rev-vdW-DF2 gives Ru(CO)<sub>3</sub> on O-precovered Ru(0001) (7.9 O/nm²) (1.02 nm² cell) a nearest-neighbor distance from adsorbate Ru to surface Ru of 2.73 angstrom, a longest ruthenium-carbon bond length in the adsorbate of 1.92 angstrom and an internal C-O bond length of the adsorbate of 1.15 angstrom.